Crystal & Symmetry & Case & Method & Remark & Lowest phonon scattering resonance frequency (sharp or broad) from phase-shift analysis [THz] \\
\hline
4H-SiC & - & W$_\text{C}$, 4H, W on the C(h) site, relaxed off-center into an interstitial–vacancy-like configuration, q = +3, 1 unpaired electron & PBEsol (partly with r²SCAN force constants) + T-matrix & not checked against measurements; the defect's scattering is probably a little low; a charged defect's resonance can depend on the cell's size; leaves out scattering by the defect's spin or reorientation; from a small supercell, whose images affect the defect strongly & 2.5 \\
MgO & - & Ce$_\text{Mg}$, net charge +2 e & r²SCAN + T-matrix & not checked against measurements; the defect's scattering is probably a little low; a charged defect's resonance can depend on the cell's size & 4.2 \\
rutile SnO$_{2}$ & P4$_{2}$/mnm & Co$_\text{Sn}$, zero net charge, N↑ − N↓ = 1 & HSE06 (partly with r²SCAN force constants) + T-matrix & not checked against measurements; leaves out scattering by the defect's spin or reorientation & 4.5 \\
C & Fd$\bar{3}$m & Bi$_\text{C}$, zero net charge, N↑ − N↓ = 1 & PBEsol (partly with r²SCAN force constants) + T-matrix & not checked against measurements; leaves out scattering by the defect's spin or reorientation; from a small supercell, whose images affect the defect strongly & 3.8 \\
beta-Si$_{3}$N$_{4}$ & - & Fe$_\text{Si}$, q = -2, spin state 2S = 4 & PBEsol (partly with r²SCAN force constants) + T-matrix & not checked against measurements; the defect's scattering is probably a little low; a charged defect's resonance can depend on the cell's size; leaves out scattering by the defect's spin or reorientation; this method makes the pure crystal's conductivity far too high; sensitive to a small gap between the defect's levels & 3.2 \\
corundum (Al$_{2}$O$_{3}$) & - & N$_\text{i}$, net charge -3 e & r²SCAN + T-matrix & not checked against measurements; the defect's scattering is probably a little low; a charged defect's resonance can depend on the cell's size & 5.4 \\
GaN & - & As$_\text{N}$, charge-neutral & HSE06 (partly with r²SCAN force constants) + T-matrix & not checked against measurements & 3.5 \\
beta-Ga2O3 & C2/m & Ba on Ga's site, tetrahedral Ga site, charge -1 & PBEsol (partly with r²SCAN force constants) + T-matrix & not checked against measurements; the defect's scattering is probably a little low; a charged defect's resonance can depend on the cell's size & 1.7 \\
wurtzite AlN & P63mc & H on N's site, charge +2 & HSE06 (partly with r²SCAN force constants) + T-matrix & not checked against measurements; the defect's scattering is probably a little low; a charged defect's resonance can depend on the cell's size & 4.2 \\
cubic BN & - & C$_\text{B}$, defect charge -1, C relaxes away from the ideal site & HSE06 (partly with r²SCAN force constants) + T-matrix & not checked against measurements; the defect's scattering is probably a little low; a charged defect's resonance can depend on the cell's size & 12 \\